| formula | symmetry | system | method | remark | result | expt. |
|---|---|---|---|---|---|---|
| Sr4Ir4AlCdSi2 | I4mm | - | r2SCAN | - | lowest optical phonon at the zone centre (negative if imaginary) 76.97 cm⁻¹ | - |
| intermetallic NiCu4 | I4/m, #87 | (001) biaxial strain, ε = +2.4% | PET-OMAD-S (machine-learned potential) | without LO-TO splitting | highest zone-center phonon 235 cm-1 | - |
| Ga5N3P2 | R3m, #160 | - | HLE17 | - | density of states within about 0.2 eV of the Fermi level 0.044 states/eV per atom | - |
| Pb2ZnSSe2 | P-3m1, #164 | - | PBEsol | - | formation energy -0.48 eV/atom | - |
| hexagonal-diamond germanium | - | - | r2SCAN | - | bulk modulus 71 GPa | Ge (diamond, Fd-3m): bulk modulus = 75 GPa (single crystal, adiabatic) |
| LaPbO2Br | I4mm | +2% biaxial strain in the (001) plane | PBEsol | without LO-TO splitting | highest zone-center phonon 403 cm-1 | - |
| lanthanum iridium hydride LaIrH6 | R-3m, #166 | (11-20) biaxial strain, ε = -2.4% | r2SCAN | - | static dielectric constant 24.1 | - |
| potassium barium manganese bromide K2BaMnBr6 | P-3m1, #164 | - | r2SCAN | - | formation energy -1.96 eV/atom | - |
| Al4TeSeS2Br4 | P1 | - | optB88-vdW | - | shear modulus (Hill average) 8.70 GPa; Young's modulus (Hill average) 22.02 GPa; highest zone-centre vibration of the computed cell 475.1 cm⁻¹; energy of mixing from Al2SeSBr2 and Al2TeSBr2 in the P-1 structure 5.011 meV/atom; Poisson's ratio (Hill average) 0.265 | - |
| intermetallic YZn3Al2 | P6/mmm, #191 | - | PET-OMat-S (machine-learned potential) | - | elastic constant C44 35.13 GPa; Poisson's ratio (Hill average) 0.296; longitudinal speed of sound in a polycrystal 4.801 km/s; transverse speed of sound in a polycrystal 2.582 km/s; elastic Debye temperature 328.4 K | - |
| silver nitrate | R3c, #161 | - | PBEsol | - | formation energy -0.32 eV/atom | AgNO3 (Pbca): formation enthalpy = -124.39 kJ/mol (298.15 K) |
| vanadium disulfide | R-3m, #166 | (0001) biaxial strain, ε = +0.8% | TM | - | magnetic moment 0.20 μB/atom | - |